In the lab, AlSb (ZnS type, F-43m) shows a hole mobility of 420 cm²/(V s). In the lab, AlSb (zincblende, F-43m) shows a hole mobility of 0.04 m²/(V s) (298 K). With PBEsol on HSE06 bands+SOC, we obtain for wurtzite AlSb [P63mc, hexagonal] a μ_h,ab (300 K) of 1033 cm²/Vs, a mobility of holes in the c direction at 300 K of 377.3 cm²/Vs, an average hole mobility in the strained plane at 300 K of 1033 cm²/Vs and a component of the hole mobility tensor normal to the strained plane at 300 K of 377.3 cm²/Vs.
In the lab, Ga0.5In0.5P (alloy, F-43m) shows a hole mobility of 40 cm²/(V s) (1e+18 carriers per cm³, 300 K, p-type, Zn-doped). With PBEsol on HSE06 bands+SOC, we obtain for CuPt-ordered InGaP2 [R3m] a μ_h,ab (300 K) of 279.6 cm²/Vs, a mobility of holes in the c direction at 300 K of 92.42 cm²/Vs, an average hole mobility in the strained plane at 300 K of 186.0 cm²/Vs and a component of the hole mobility tensor normal to the strained plane at 300 K of 279.6 cm²/Vs.
Calculations on ordered Sc0.5In0.5N [P3m1, trigonal] with PBEsol on HSE06 bands+SOC yield a μ_h,ab (300 K) of 26.84 cm²/Vs, a mobility of holes in the c direction at 300 K of 0.216 cm²/Vs, a hole mobility along the stress direction at 300 K of 26.84 cm²/Vs and a mean hole mobility transverse to the applied stress at 300 K of 13.53 cm²/Vs.
Calculations on YSc2InN4 [P4/mmm] with PBEsol on HSE06 bands+SOC (remark: doubtful) yield a μ_h,ab (300 K) of 140.7 cm²/Vs, a mobility of holes in the c direction at 300 K of 93.00 cm²/Vs, an average hole mobility in the strained plane at 300 K of 140.7 cm²/Vs and a component of the hole mobility tensor normal to the strained plane at 300 K of 93.00 cm²/Vs.
With PBEsol on HSE06 bands+SOC, we obtain for Si5Sn [I-4m2, tetragonal] a μ_h,ab (300 K) of 4329 cm²/Vs.
With PBEsol on HSE06 bands+SOC, we obtain for delafossite AgAlO2 [R-3m, rhombohedral] a μ_h,ab (300 K) of 16.02 cm²/Vs, a mobility of holes in the c direction at 300 K of 15.30 cm²/Vs, a hole mobility along the stress direction at 300 K of 16.02 cm²/Vs and a mean hole mobility transverse to the applied stress at 300 K of 15.66 cm²/Vs.
Calculations on TiSi2C3 [P3m1, trigonal] (pressurized to 10 GPa) with PBEsol on HSE06 bands+SOC (remark: doubtful) yield a μ_h,ab (300 K) of 143.6 cm²/Vs.
Calculations on InGa2N3 [P3m1, trigonal] with PBEsol on HSE06 bands+SOC yield a μ_h,ab (300 K) of 69.82 cm²/Vs, a mobility of holes in the c direction at 300 K of 12.69 cm²/Vs, an average hole mobility in the strained plane at 300 K of 69.82 cm²/Vs and a component of the hole mobility tensor normal to the strained plane at 300 K of 12.69 cm²/Vs.